Calculated properties

rock salt magnesium monoxide, Na–Ti defect pair (NaMg–TiMg), q = +1 | r2SCAN (remark: such values missed their lab check, which had only other elements) | initial-state Mg 2p binding-energy shift from the perfect crystal (mean over 2 atoms 2.6 Å from the defect's centre): 0.53 eV | initial-state Mg 2p binding-energy shift from the perfect crystal (mean over 3 atoms 3.9 Å from the defect's centre): 0.19 eV | initial-state Mg 2p binding-energy shift from the perfect crystal (one atom 4.4 Å from the defect's centre): 0.19 eV